Computed values

Crystal, Case, Theory, Shortest Si-Ru distance from the solute [Å], Shortest Si-Al distance from the solute [Å], Voronoi volume of the Si solute [Å³]
Si substituting for Al at the Σ5 (210)[001] symmetric tilt grain boundary in RuAl with the CsCl structure, "optimal segregation site, A = 1.19 nm² per solute atom", r2SCAN meta-GGA, 2.36, 2.65, 12.1